AlI3* on Al-terminated NiAl(100) by detailed balance with unit sticking on r²SCAN+rVV10//rev-vdW-DF2 (remark: the same calculation in rev-vdW-DF2 missed its lab check on binding energies; some starts fell apart, so it may be short-lived) → log10 of the desorption rate constant in s⁻¹ (200 °C) -16.6, log10 of the desorption rate constant in s⁻¹ (300 °C) -10.9, log10 of the desorption rate constant in s⁻¹ (400 °C) -6.9
1,3-cyclopentadiene on Ni2Al3(10-11) with Al termination by detailed balance with unit sticking on optB88-vdW//rev-vdW-DF2 (remark: the same calculation in rev-vdW-DF2 missed its lab check on binding energies) → log10 of the desorption rate constant in s⁻¹ (200 °C) -3.0, log10 of the desorption rate constant in s⁻¹ (300 °C) 0.7, log10 of the desorption rate constant in s⁻¹ (400 °C) 3.2
AlH2Cl adsorbed on Al/Cu-terminated η2-CuAl(001) (axes b < c < a) by detailed balance with unit sticking on optB88-vdW//rev-vdW-DF2 (remark: the same calculation in rev-vdW-DF2 missed its lab check on binding energies) → log10 of the desorption rate constant in s⁻¹ (200 °C) -4.9, log10 of the desorption rate constant in s⁻¹ (300 °C) -1.1, log10 of the desorption rate constant in s⁻¹ (400 °C) 1.5